Calculated properties

SevenNet-0 (machine-learned potential) gives K2MnFeC6N6 (space group Fm-3m) a volume of 15.7 Å^3/atom.